First-principles data

Q: What does DFT-PBEsol give for NaLiZnGeSe4 (#7)?
A: The effective mass of electrons is 0.27 m₀.

Q: What does MVS give for Sn2PtS4Se2 (#156)?
A: The effective mass of electrons is 0.52 m₀.

Task: estimate the OFR2 result for KRhSe2 (#164).
Answer: effective mass of electrons 0.37 m₀

Task: estimate the DFT-PBEsol result for ScAlTa2O8 (#10) (remark: doubtful).
Answer: effective mass of electrons 0.91 m₀